DFT results

MnBi3Se6 [#11] by r2SCAN+rVV10 -> Fermi-level DOS including spin-orbit effects 0.34 per eV per atom
Sn2Nb [#70] by r2SCAN meta-GGA -> wavelength at the reflectance minimum 500 nm, dip reflectance 48 %
SrP3 [#12] by r2SCAN meta-GGA -> C11 95.9 GPa, C12 20.4 GPa, C13 26.0 GPa, C22 112 GPa, C23 32.5 GPa, C33 103 GPa
SnZnLi2Te4 [#7] by r2SCAN+rVV10 -> average Bader charge of Li 0.87 e, average Bader charge of Zn 0.60 e, average Bader charge of Sn 0.85 e, average Bader charge of Te -0.80 e
CdMgK2As2 [#115] by r2SCAN+rVV10 -> density of states effective mass for electrons 0.14 m_0, conduction band effective density of states Nc at 300 K 1.3e+18 cm⁻³, energy offset of the second conduction band from the first 0.83 eV, hole effective mass 0.59 m_0, m*_DOS,h 2.8 m_0, effective density of states at the valence band edge at 300 K 1.1e+20 cm⁻³
La2Ga4O9 [Pbam] by r2SCAN meta-GGA -> me* along c 0.39 m_0, electron effective mass along b 0.40 m_0, electron mass parallel to the a-axis 0.41 m_0
GaMn2V2 [#6] by r2SCAN meta-GGA -> formation energy per atom -0.26 eV per atom
La2Au4GeSi3 [P-4m2] by r2SCAN meta-GGA -> calculated bandgap 0.00 eV
VFeO4 [#74] by r2SCAN+U -> V–O nearest-neighbor distance 1.68 angstrom, Fe–O nearest-neighbor distance 1.99 angstrom
Sc3Se [#62] by r2SCAN meta-GGA -> C44 40.7 GPa, C55 52.8 GPa, C66 66.4 GPa
Al17Au3La5 [#107] by r2SCAN meta-GGA -> average Bader charge of La 1.41 e, average Bader charge of Au -3.11 e, average Bader charge of Al 0.13 e
beta-GeSe2 [P21/c] by r2SCAN+rVV10 -> electron mass parallel to the a-axis 0.38 m_0, electron effective mass along b 2.2 m_0, electron effective mass perpendicular to the ab plane 4.2 m_0